First-principles data

With PBEsol ΔSCF on HSE06 geometries, we obtain for a Si atom (bonded to 4 C at 1.91 to 2.01 Å; 2.8 Å from the defect's centre; 1.1 Å into the 4H-SiC from the interface at the C face (000-1) of 4H-SiC) at an O vacancy (charge 0; 0.7 Å into the amorphous SiO2 from the interface at the C face (000-1) of 4H-SiC) in a stack of SiO2 on the polar faces of 4H-SiC (remark: atoms' shifts narrowly missed their lab check; one small model of the interface; the frozen core made Si's shifts 12% too large in test molecules) a core-level Si 2p binding-energy shift (relative to the mean line inside the 4H-SiC without the defect) of 0.67 eV, an initial-state part of the Si 2p shift (relative to the mean line inside the 4H-SiC without the defect) of 0.64 eV and a final-state (screening) part of the Si 2p shift (relative to the mean line inside the 4H-SiC without the defect) of 0.03 eV. With r2SCAN ΔSCF, we obtain for indium on the gallium site complexed with silicon on the gallium site (In<sub>Ga</sub>–Si<sub>Ga</sub>) in monoclinic Ga<sub>2</sub>O<sub>3</sub> (charge +1, on the Ga site with 6 O at 1.94 to 2.07 Å and the Ga site with 4 O at 1.84 to 1.87 Å, atom: Si with 4 O at 1.64 to 1.66 Å, part of the defect) (remark: such values missed their lab check; the frozen core may make Si's shifts 10 to 20% too large) a core-level Si 2p binding-energy shift (relative to Si on Ga's site at charge +1) of 0.00 eV, an initial-state part of the Si 2p shift (relative to Si on Ga's site at charge +1) of -0.01 eV and a final-state (screening) part of the Si 2p shift (relative to Si on Ga's site at charge +1) of 0.01 eV. With HSE06 ΔSCF, we obtain for a Si atom (bonded to 3 Si at 2.33 to 2.36 Å; 2.2 Å from the defect's centre; 2.9 Å into the Si from the interface) at a Si vacancy (charge -1; spin moment 1 μB; 2.9 Å into the Si from the interface) in a stack of SiO<sub>2</sub> film on the Si(110) substrate (remark: atoms' shifts narrowly missed their lab check; one small model of the interface; the mean of any spin-split line; includes a move of the unpaired electrons, which photoemission may not show; the frozen core made Si's shifts 12% too large in test molecules) a core-level Si 2p binding-energy shift (relative to the same atom without the defect) of -1.08 eV. Calculations on a Si atom (bonded to 3 O at 1.62 to 1.64 Å and 1 Si at 2.41 Å; 1.3 Å from the defect's centre; 2.6 Å into the amorphous SiO2 from the interface) at an O vacancy (charge 0; 3.4 Å into the amorphous SiO2 from the interface) in a stack of SiO<sub>2</sub> on Si<sub>0.75</sub>Ge<sub>0.25</sub>(110) biaxially strained to the Si lattice constant with HSE06 ΔSCF (remark: atoms' shifts narrowly missed their lab check; one small model of the interface; the frozen core made Si's shifts 12% too large in test molecules) yield a core-level Si 2p binding-energy shift (relative to the same atom without the defect) of -0.54 eV. With r2SCAN ΔSCF on HSE06 geometries, we obtain for a Si atom (bonded to 4 O at 1.60 to 1.64 Å; 3.1 Å from the defect's centre; 4.9 Å into the amorphous SiO2 from the interface) at an O vacancy (charge +2; 3.1 Å into the amorphous SiO2 from the interface) in a stack of amorphous Al2O3 on amorphous SiO2 (remark: atoms' shifts narrowly missed their lab check; one small model of the interface; atoms move off their sites; the frozen core made Si's shifts 12% too large in test molecules; not converged with the cell's size) a core-level Si 2p binding-energy shift (relative to the mean line inside the amorphous SiO2 without the defect) of 1.01 eV. Calculations on a Si atom (bonded to 4 O at 1.59 to 1.62 Å; 3.5 Å from the defect's centre; 1.7 Å into the amorphous SiO2 from the SiO2/Hf0.5Zr0.5O2 interface nearest the channel's lower face) at an O vacancy (charge +2; 0.9 Å into the amorphous Hf0.5Zr0.5O2 from the SiO2/Hf0.5Zr0.5O2 interface nearest the channel's lower face) in a stack of Hf<sub>0.5</sub>Zr<sub>0.5</sub>O<sub>2</sub>/SiO<sub>2</sub> gate stack on Si(001) with r2SCAN ΔSCF on HSE06 geometries (remark: atoms' shifts narrowly missed their lab check; one small model of the interface; includes a wider rearrangement of the stack; atoms move off their sites; the frozen core made Si's shifts 12% too large in test molecules; includes this model's interface dipole) yield a core-level Si 2p binding-energy shift (relative to the mean line inside the Si without the defect) of 3.74 eV. Calculations on a Si atom (bonded to 3 O at 1.64 to 1.69 Å and 1 N at 1.67 Å; bonded to the added N; 0.6 Å into the amorphous SiO2 from the interface) at an O vacancy with added N (charge -1; 0.3 Å into the monoclinic HfO2 from the interface) in a stack of m-HfO<sub>2</sub>(001)/a-SiO<sub>2</sub> heterostructure with r2SCAN ΔSCF on HSE06 geometries (remark: atoms' shifts narrowly missed their lab check; one small model of the interface; the frozen core made Si's shifts 12% too large in test molecules) yield a core-level Si 2p binding-energy shift (relative to the mean line inside the amorphous SiO2 without the defect) of -1.73 eV. Calculations on a Si atom (bonded to 2 O at 1.63 to 1.65 Å and 2 Si at 2.36 to 2.38 Å; bonded to the added O; 0.4 Å into the Si from the Si/SiO2 interface at the channel's lower face) at a Si dangling bond (backed by two Si and one O) with added OH (charge 0; 0.7 Å into the amorphous SiO2 from the Si/SiO2 interface at the channel's lower face) in a stack of La-doped HfO2/SiO2 on Si(001) with HSE06 ΔSCF (remark: atoms' shifts narrowly missed their lab check; one small model of the interface; the frozen core made Si's shifts 12% too large in test molecules) yield a core-level Si 2p binding-energy shift (relative to the mean line inside the Si without the defect) of 1.60 eV.